DFT results

Within SevenNet-0+D3(BJ) (machine-learned potential), ordered In₀.₅Ga₀.₅S (#186) is found to have an isotropic shear modulus μ (Hill approximation) of 14.21 GPa, a modulus of elasticity (Hill average) of 37.33 GPa, a C11 of 82.79 GPa, a C12 of 37.15 GPa, a C13 of 10.24 GPa and a C33 of 44.96 GPa.
PdCoIr₂Si₈ (#65) was studied in MACE-MPA-0 (machine-learned potential), where its isotropic shear modulus μ (Hill approximation) equals 29.34 GPa, its modulus of elasticity (Hill average) equals 83.17 GPa, its largest normal-mode wavenumber at the simulation cell's Brillouin-zone center equals 354.5 cm^-1 and its enthalpy of mixing ΔH_mix from the Cmmm end members PdCo₃Si₈ and PdIr₃Si₈ equals 7.157 meV atom⁻¹.
Within SevenNet-0 (machine-learned potential), Ge₂TiSiN₄O₂ (#1) is found to have an isotropic shear modulus μ (Hill approximation) of 49.17 GPa, a modulus of elasticity (Hill average) of 124.5 GPa, a largest normal-mode wavenumber at the simulation cell's Brillouin-zone center of 920.8 cm^-1 and an enthalpy of mixing ΔH_mix from the P21 end members GeSiN₂O and GeTiN₂O of 20.21 meV atom⁻¹.
Within PBEsol, FePt2Ni3 (P4/mmm) (remark: doubtful) is found to have an isotropic shear modulus μ (Hill approximation) of 95.27 GPa, a modulus of elasticity (Hill average) of 252.1 GPa, a C11 of 402.7 GPa, a C12 of 135.7 GPa, a C13 of 194.8 GPa and a C33 of 288.0 GPa.
ordered Sn₀.₂₅Ge₀.₂₅Si₀.₅O₂ (#1) was studied in MACE-MPA-0 (machine-learned potential), where its isotropic shear modulus μ (Hill approximation) equals 23.17 GPa, its modulus of elasticity (Hill average) equals 57.44 GPa, its largest normal-mode wavenumber at the simulation cell's Brillouin-zone center equals 1122 cm^-1, its enthalpy of mixing ΔH_mix from the C2 end members SnSiO₄ and GeSiO₄ equals -7.080 meV atom⁻¹, its Poisson's ratio ν_H in the Hill approximation equals 0.239 and its aggregate compressional wave velocity V_P equals 4.801 km s⁻¹.
Within PET-OMat-S (machine-learned potential), Hf3TiAuZn (Cm) is found to have an isotropic shear modulus μ (Hill approximation) of 49.98 GPa, a modulus of elasticity (Hill average) of 130.9 GPa, a largest normal-mode wavenumber at the simulation cell's Brillouin-zone center of 238.0 cm^-1 and an enthalpy of mixing ΔH_mix from the C2/m end members Hf₄AuZn and Ti₄AuZn of 9.621 meV atom⁻¹.
Hg2Zn2Se2TeS (R3m) was studied in LDA (remark: doubtful: the k-mesh, or the interpolation on it, may be too coarse), where its isotropic shear modulus μ (Hill approximation) equals 11.19 GPa, its modulus of elasticity (Hill average) equals 31.82 GPa, its C11 equals 83.03 GPa, its C12 equals 64.95 GPa, its Poisson's ratio ν_H in the Hill approximation equals 0.421 and its aggregate compressional wave velocity V_P equals 3.420 km s⁻¹.
Within PET-OMat-S (machine-learned potential), TiCo₆Si₂Ge₄ (#187) is found to have an isotropic shear modulus μ (Hill approximation) of 107.3 GPa, a modulus of elasticity (Hill average) of 268.5 GPa, a largest normal-mode wavenumber at the simulation cell's Brillouin-zone center of 420.5 cm^-1, an enthalpy of mixing ΔH_mix from the P6/mmm end members TiCo₆Ge₆ and TiCo₆Si₆ of -0.913 meV atom⁻¹, a Poisson's ratio ν_H in the Hill approximation of 0.251 and an aggregate compressional wave velocity V_P of 6.510 km s⁻¹.
Mg₃AlBS₆ (#31) was studied in PET-MAD-S 1.6 (machine-learned potential), where its isotropic shear modulus μ (Hill approximation) equals 26.02 GPa, its modulus of elasticity (Hill average) equals 67.08 GPa, its largest normal-mode wavenumber at the simulation cell's Brillouin-zone center equals 817.8 cm^-1, its enthalpy of mixing ΔH_mix from the Pnnm end members Mg₃B₂S₆ and Mg₃Al₂S₆ equals 6.581 meV atom⁻¹, its Poisson's ratio ν_H in the Hill approximation equals 0.289 and its aggregate compressional wave velocity V_P equals 6.119 km s⁻¹.
ordered K₀.₅Na₁.₅Te (#115) was studied in PBE, where its isotropic shear modulus μ (Hill approximation) equals 7.81 GPa, its modulus of elasticity (Hill average) equals 20.37 GPa, its largest normal-mode wavenumber at the simulation cell's Brillouin-zone center equals 178.5 cm^-1, its enthalpy of mixing ΔH_mix from the Fm-3m end members K₂Te and Na₂Te equals 28.98 meV atom⁻¹, its Poisson's ratio ν_H in the Hill approximation equals 0.303 and its aggregate compressional wave velocity V_P equals 3.161 km s⁻¹.
MnCoS2 (R-3m) was studied in MACE-MPA-0 (machine-learned potential), where its isotropic shear modulus μ (Hill approximation) equals 34.78 GPa, its modulus of elasticity (Hill average) equals 91.47 GPa, its C11 equals 128.4 GPa, its C12 equals 54.48 GPa, its C13 equals 63.36 GPa and its C33 equals 122.7 GPa.
ordered MgSi₀.₅Ge₀.₅O₃ (#146) was studied in LDA, where its isotropic shear modulus μ (Hill approximation) equals 119.8 GPa, its modulus of elasticity (Hill average) equals 300.5 GPa, its largest normal-mode wavenumber at the simulation cell's Brillouin-zone center equals 748.0 cm^-1, its enthalpy of mixing ΔH_mix from the R-3 end members MgSiO₃ and MgGeO₃ equals 5.419 meV atom⁻¹, its Poisson's ratio ν_H in the Hill approximation equals 0.254 and its aggregate compressional wave velocity V_P equals 8.988 km s⁻¹.
Within MACE-MPA-0 (machine-learned potential), SnSi2Ge2 (Cm) is found to have an isotropic shear modulus μ (Hill approximation) of 30.08 GPa, a modulus of elasticity (Hill average) of 78.47 GPa, a largest normal-mode wavenumber at the simulation cell's Brillouin-zone center of 315.4 cm^-1, an enthalpy of mixing ΔH_mix from the C2/m end members SnGe₄ and SnSi₄ of 20.90 meV atom⁻¹, a Poisson's ratio ν_H in the Hill approximation of 0.304 and a hardness (Vickers, empirical estimate) of 4.542 GPa.
Within PET-MAD-S 1.6 (machine-learned potential), ordered In₀.₂Ga₀.₄Al₀.₄As (#160) is found to have an isotropic shear modulus μ (Hill approximation) of 36.66 GPa, a modulus of elasticity (Hill average) of 92.18 GPa, a C11 of 117.6 GPa, a C12 of 38.59 GPa, a C13 of 31.37 GPa and a C33 of 131.7 GPa.
Within PET-MAD-S 1.6 (machine-learned potential), InGa3AlAs5 (Imm2) is found to have an isotropic shear modulus μ (Hill approximation) of 36.86 GPa, a modulus of elasticity (Hill average) of 92.52 GPa, a Poisson's ratio ν_H in the Hill approximation of 0.255, a hardness (Vickers, empirical estimate) of 5.566 GPa, an aggregate compressional wave velocity V_P of 4.717 km s⁻¹ and a speed of sound (shear waves, polycrystal) of 2.705 km s⁻¹.
Within PET-OMAD-S (machine-learned potential), La2YS3 (Immm) is found to have an isotropic shear modulus μ (Hill approximation) of 31.31 GPa, a modulus of elasticity (Hill average) of 84.48 GPa, a largest normal-mode wavenumber at the simulation cell's Brillouin-zone center of 263.9 cm^-1, an enthalpy of mixing ΔH_mix from the Fm-3m end members LaS and YS of 17.82 meV atom⁻¹, a Poisson's ratio ν_H in the Hill approximation of 0.349 and an aggregate compressional wave velocity V_P of 4.928 km s⁻¹.
Within PET-MAD-S 1.6 (machine-learned potential), IrCuGe₂ (#58) is found to have an isotropic shear modulus μ (Hill approximation) of 70.76 GPa and a modulus of elasticity (Hill average) of 183.3 GPa.
Within SevenNet-0 (machine-learned potential), Al₃PAs₂ (#119) is found to have an isotropic shear modulus μ (Hill approximation) of 35.36 GPa, a modulus of elasticity (Hill average) of 91.95 GPa, a C11 of 130.0 GPa, a C12 of 40.40 GPa, a C13 of 60.10 GPa and a C33 of 109.3 GPa.
FePtNi (#156) was studied in PET-OMat-S (machine-learned potential), where its isotropic shear modulus μ (Hill approximation) equals 84.62 GPa, its modulus of elasticity (Hill average) equals 221.8 GPa, its C11 equals 335.9 GPa, its C12 equals 143.8 GPa, its C13 equals 112.4 GPa and its C33 equals 347.2 GPa.
Within MACE-MPA-0 (machine-learned potential), GeCSi₁₀ (#8) is found to have an isotropic shear modulus μ (Hill approximation) of 44.83 GPa, a modulus of elasticity (Hill average) of 111.7 GPa, a largest normal-mode wavenumber at the simulation cell's Brillouin-zone center of 485.7 cm^-1, an enthalpy of mixing ΔH_mix from the C2/m end members GeSi₅ and CSi₅ of 5.603 meV atom⁻¹, a Poisson's ratio ν_H in the Hill approximation of 0.246 and a hardness (Vickers, empirical estimate) of 6.769 GPa.
Within PET-MAD-S 1.6 (machine-learned potential), Cu3Rh (Pm-3m) is found to have an isotropic shear modulus μ (Hill approximation) of 58.62 GPa, a modulus of elasticity (Hill average) of 155.1 GPa, a largest normal-mode wavenumber at the simulation cell's Brillouin-zone center of 250.5 cm^-1, a mixing enthalpy (reference states: Rh and Cu, both in space group Fm-3m) of 26.58 meV atom⁻¹, a Poisson's ratio ν_H in the Hill approximation of 0.323 and an aggregate compressional wave velocity V_P of 4.734 km s⁻¹.
In₄GaAlN₆ (#156) was studied in GFN1-xTB (tight binding), where its isotropic shear modulus μ (Hill approximation) equals 32.19 GPa, its modulus of elasticity (Hill average) equals 85.39 GPa, its C11 equals 126.4 GPa, its C12 equals 59.10 GPa, its C13 equals 55.18 GPa and its C33 equals 147.0 GPa.
Within PBEsol, wurtz-stannite Li₂CdGeO₄ is found to have an isotropic shear modulus μ (Hill approximation) of 34.95 GPa and a modulus of elasticity (Hill average) of 91.51 GPa.
Within PET-OMat-S (machine-learned potential), ordered Na₀.₂₅Li₀.₇₅Cl (#221) is found to have an isotropic shear modulus μ (Hill approximation) of 18.67 GPa, a modulus of elasticity (Hill average) of 46.31 GPa, an enthalpy of mixing ΔH_mix from the Fm-3m end members LiCl and NaCl of 32.20 meV atom⁻¹, a Poisson's ratio ν_H in the Hill approximation of 0.240, an aggregate compressional wave velocity V_P of 5.162 km s⁻¹ and a speed of sound (shear waves, polycrystal) of 3.019 km s⁻¹.
Within MACE-MPA-0 (machine-learned potential), HgZrS₃ (#167) is found to have an isotropic shear modulus μ (Hill approximation) of 24.90 GPa, a modulus of elasticity (Hill average) of 67.12 GPa, a C11 of 121.6 GPa, a C12 of 64.04 GPa, a C13 of 54.82 GPa and a C33 of 85.21 GPa.
When CdTe (F-43m) is measured, the shear modulus is 14.2 GPa, the Young's modulus is 38 GPa (polycrystal, 298 K), the C11 is 55.7 GPa (zincblende), the C12 is 36.1 GPa, the C44 is 19.94 GPa (zincblende, 298 K) and the Poisson's ratio is 0.41 (zincblende). Within optB88-vdW, zinc blende CdTe (#216) is found to have an isotropic shear modulus μ (Hill approximation) of 12.60 GPa, a modulus of elasticity (Hill average) of 33.99 GPa, a C11 of 47.90 GPa, a C12 of 32.35 GPa, a C44 of 17.41 GPa and a Poisson's ratio ν_H in the Hill approximation of 0.349.
Within PBEsol, ordered In₀.₅GaAl₀.₅O₃ (#146) is found to have an isotropic shear modulus μ (Hill approximation) of 94.11 GPa, a modulus of elasticity (Hill average) of 244.6 GPa, a C11 of 370.4 GPa, a C12 of 168.6 GPa, a C13 of 116.0 GPa and a C33 of 305.9 GPa.
Within PBE+D3(BJ), ordered Sb₂Te₂.₅Se₀.₅ (#6) is found to have an isotropic shear modulus μ (Hill approximation) of 24.65 GPa, a modulus of elasticity (Hill average) of 60.98 GPa and a Poisson's ratio ν_H in the Hill approximation of 0.237.
Within PBE, LiCuCl₂ (#156) is found to have an isotropic shear modulus μ (Hill approximation) of 9.96 GPa, a modulus of elasticity (Hill average) of 27.20 GPa, a C11 of 49.72 GPa, a C12 of 30.23 GPa, a C13 of 22.94 GPa and a C33 of 53.46 GPa.
Within GFN1-xTB (tight binding), In₂Ga₅P₅As₂ (#160) is found to have an isotropic shear modulus μ (Hill approximation) of 33.06 GPa, a modulus of elasticity (Hill average) of 85.39 GPa, a C11 of 115.3 GPa, a C12 of 45.79 GPa, a C13 of 40.16 GPa and a C33 of 131.5 GPa.
Within PET-OMAD-S (machine-learned potential), ordered In₀.₈Al₀.₂As₀.₂P₀.₆Sb₀.₂ (#1) is found to have an isotropic shear modulus μ (Hill approximation) of 28.15 GPa, a modulus of elasticity (Hill average) of 72.92 GPa, a largest normal-mode wavenumber at the simulation cell's Brillouin-zone center of 393.1 cm^-1 and an enthalpy of mixing ΔH_mix from the I-4 end members In₄AlP₄Sb and In₄AlAs₄Sb of 0.438 meV atom⁻¹.
Within PET-MAD-S 1.6 (machine-learned potential), Ge₃Si₂C (#44) is found to have an isotropic shear modulus μ (Hill approximation) of 61.67 GPa, a modulus of elasticity (Hill average) of 154.1 GPa, a Poisson's ratio ν_H in the Hill approximation of 0.249, a hardness (Vickers, empirical estimate) of 9.312 GPa, an aggregate compressional wave velocity V_P of 6.419 km s⁻¹ and a speed of sound (shear waves, polycrystal) of 3.709 km s⁻¹.